First-principles data

Formula & Symmetry & System & Functional & Remark & Result \\
\hline
BaMg₂Cd₃ & P4/mmm & - & AM05 & - & DOS within ~0.2 eV of EF 0.480 states/eV per atom \\
La₂LiAuIn₄ & Amm2 & - & LDA & - & DOS within ~0.2 eV of EF 0.532 states/eV per atom \\
ordered Hf₂.₅Ti₀.₅Rh₂ & P4/mmm & - & optB88-vdW & - & DOS within ~0.2 eV of EF 0.814 states/eV per atom \\
Mg₃La₃Pt₂Pd & P-62m & biaxially strained by +1% in the (0001) plane & HSEsol & - & DOS within ~0.2 eV of EF 0.618 states/eV per atom \\
BiAlPAs & Pmm2 & - & LDA & - & DOS within ~0.2 eV of EF 0.273 states/eV per atom \\
GaSe & F-43m & - & r2SCAN-L & - & DOS within ~0.2 eV of EF 0.752 states/eV per atom; Fermi velocity averaged over the Fermi surface 4.013 10⁵ m/s; E − E(I4/mmm) 197.8 meV per atom \\
HgSbAs & R3m & - & optB88-vdW & - & DOS within ~0.2 eV of EF 0.210 states/eV per atom; Fermi velocity averaged over the Fermi surface 6.142 10⁵ m/s \\
YScAu2Cd2 & P4/mmm & - & vdW-DF3-opt1 & - & DOS within ~0.2 eV of EF 0.482 states/eV per atom \\
MnFe₂ & Cmcm & - & PBEsol & - & DOS within ~0.2 eV of EF 1.177 states/eV per atom; isotropic shear modulus μ (Hill approximation) 197.0 GPa; VRH Young's modulus 491.1 GPa; Poisson's ratio from the Hill-averaged bulk and shear moduli 0.246; polycrystalline longitudinal elastic wave velocity vl 7.950 km s⁻¹; transverse acoustic velocity vT in polycrystalline form 4.612 km s⁻¹ \\
Pd₃In & Fm-3m & - & MS2 & - & DOS within ~0.2 eV of EF 0.410 states/eV per atom; Fermi velocity averaged over the Fermi surface 6.700 10⁵ m/s \\
VMnIr₂ & P4/mmm & - & r2SCAN & doubtful & DOS within ~0.2 eV of EF 0.846 states/eV per atom; Fermi velocity averaged over the Fermi surface 3.785 10⁵ m/s; spin polarisation near the Fermi level -44.75 %; largest single-site spin moment (m_max) 3.207 μB \\
HfCoNiSi₃ & R3m & - & vdW-DF & - & DOS within ~0.2 eV of EF 0.346 states/eV per atom \\
MnP-type MoAs & Pnma & -0.75% uniaxial strain along [010] & HSEsol & - & DOS within ~0.2 eV of EF 0.333 states/eV per atom; strain-induced change in total energy 0.684 meV per atom; applied uniaxial stress (σ > 0 for tension) -1.719 GPa \\
YNi₂B₂C & I4/mmm & shear strain of +3% between the [001] and [100] directions & revTPSS & - & DOS within ~0.2 eV of EF 0.500 states/eV per atom \\
TiNb₂Si₂ & P4/mbm & - & WC & - & DOS within ~0.2 eV of EF 0.291 states/eV per atom \\
RuCo₃Ge₃Si & R3 & - & r2SCAN & - & DOS within ~0.2 eV of EF 0.454 states/eV per atom; spin polarisation near the Fermi level -32.34 %; largest single-site spin moment (m_max) 0.872 μB \\
Ce₂Co₂PbGeH₂ & P4mm & - & PBEsol & doubtful & DOS within ~0.2 eV of EF 1.942 states/eV per atom \\
NdIrInGa₄ & P4/mmm & - & PBEsol & - & DOS within ~0.2 eV of EF 0.928 states/eV per atom; spin polarisation near the Fermi level 65.76 %; largest single-site spin moment (m_max) 2.990 μB \\
VNi & P4/mmm & +1% uniaxial strain along [001], other dimensions held & LDA & - & DOS within ~0.2 eV of EF 0.929 states/eV per atom; Fermi velocity averaged over the Fermi surface 3.633 10⁵ m/s \\
BaCu2InSe3S & Cm & -4.5% uniaxial strain along [010] & PBEsol & - & DOS within ~0.2 eV of EF 0.384 states/eV per atom; strain-induced change in total energy 10.57 meV per atom; applied uniaxial stress (σ > 0 for tension) -3.026 GPa \\
TiTaIrRu₅ & Pmm2 & with the lattice vectors of TiTaIrCo₅ & SCAN & - & DOS within ~0.2 eV of EF 0.875 states/eV per atom \\
IrCo8 & I4/mmm & at 8 GPa & r2SCAN & - & DOS within ~0.2 eV of EF 0.792 states/eV per atom; spin polarisation near the Fermi level -68.71 %; largest single-site spin moment (m_max) 1.980 μB \\
PtCuAl & Imma & at 5 GPa & r2SCAN & - & DOS within ~0.2 eV of EF 0.358 states/eV per atom \\
NbNiGe & P4/nmm & - & PBEsol & - & DOS within ~0.2 eV of EF 0.843 states/eV per atom \\
Ni₂PdSn₂ & P3m1 & +1.5% equibiaxial strain in (0001), other strain components zero & r2SCAN & - & DOS within ~0.2 eV of EF 0.445 states/eV per atom; strain-induced change in total energy 7.392 meV per atom; average of the two in-plane principal stresses (tension taken as positive) 4.813 GPa \\
ordered CdS₀.₆Se₀.₂Te₀.₂ & R3m & external pressure of 4 GPa & r2SCAN & - & DOS within ~0.2 eV of EF 0.105 states/eV per atom \\
V₅Mn₄Cu & P4/mmm & external pressure of 9 GPa & r2SCAN & - & DOS within ~0.2 eV of EF 0.497 states/eV per atom \\
FeNi4 & I4/m & - & HSE12 & - & DOS within ~0.2 eV of EF 0.273 states/eV per atom; spin polarisation near the Fermi level -33.55 %; largest single-site spin moment (m_max) 3.481 μB \\
Ni₃Sn₄ & C2/m & under uniaxial strain of -3.6% in the [100] direction, other dimensions fixed & r2SCAN & doubtful: the average over energy may be far from the value at the Fermi level itself, and can even change the other way & DOS within ~0.2 eV of EF 0.375 states/eV per atom \\
Sc₃Ru₄Zn & R-3m & - & PBEsol & - & DOS within ~0.2 eV of EF 0.847 states/eV per atom \\
Hf₂Ti₂NbN₅ & R-3m & biaxially strained by +1.2% in the (0001) plane & HSE06 & - & DOS within ~0.2 eV of EF 0.261 states/eV per atom; strain-induced change in total energy 4.554 meV per atom; average of the two in-plane principal stresses (tension taken as positive) 5.710 GPa \\
Zr4RhCo3 & P4/mmm & - & rSCAN & - & DOS within ~0.2 eV of EF 1.048 states/eV per atom \\